Simulation summary

Sr-Ir-Ni compound Sr2IrNi in #160, point defect Ru_Ir, sublattice concentration 1/7; vdW-DF-C09; DOS within ~0.4 eV of E_F 1.122 states/eV per atom; spin polarization around the Fermi energy -10.95 %; net μ_spin per cell 2.319 μ_B; maximum local spin moment 0.707 μ_B
Ni-Mn-In compound Ni2MnIn in #225, (110) face, 4.2 Å slab; PBEsol; mean nearest-neighbour distance 2.467 angstrom; z_max − z_min of the slab's atomic positions 2.761 angstrom; minimum distance between any two atoms 2.410 angstrom
W2GeSi3 in #11, (100) face, 9.1 Å slab; HSE06; work function φ 4.55 eV
Hf-Rh-Cu-Al compound Hf3RhCu2Al3 in #157, point defect Ag_Rh, sublattice concentration 1/6; HSE06; energy of substitution 2.44 eV